{"formula": "Ga1 Mg2 Zn1", "sg": "Amm2", "xc": "r2SCAN", "K_0 [GPa]": 55}
{"formula": "Ag2 Se1", "sg": "P4/nmm", "xc": "r²SCAN+rVV10", "K_0 [GPa]": 33}
{"formula": "In4 Ni1 Ru1 Sr2", "sg": "Amm2", "xc": "r2SCAN", "K_0 [GPa]": 52}
{"formula": "C11H18EuI2N4O3", "sg": "P-1", "xc": "r²SCAN+rVV10", "K_0 [GPa]": 15}
{"formula": "ordered ZrTa0.5Nb0.5Ge", "sg": "Immm", "xc": "r2SCAN", "K_0 [GPa]": 154}
{"formula": "B1 Cr2", "sg": "C2/m", "xc": "r2SCAN", "K_0 [GPa]": 300}
{"formula": "C7H14NNaO9P2", "sg": "P-1", "xc": "r²SCAN+rVV10", "K_0 [GPa]": 27}
{"formula": "Ga4 Sc2 Y1", "sg": "Immm", "xc": "r2SCAN", "K_0 [GPa]": 82}
{"formula": "B2 Cr2 V1", "sg": "P4/mbm", "xc": "r2SCAN", "K_0 [GPa]": 301}
{"formula": "ScRuPdGa", "sg": "F-43m", "xc": "r2SCAN", "K_0 [GPa]": 168}
{"formula": "In5 Sr6 Zn1", "sg": "Cmmm", "xc": "r2SCAN", "K_0 [GPa]": 30}
{"formula": "Au2 Ge1 La1 Si1", "sg": "I4mm", "xc": "r2SCAN", "K_0 [GPa]": 107}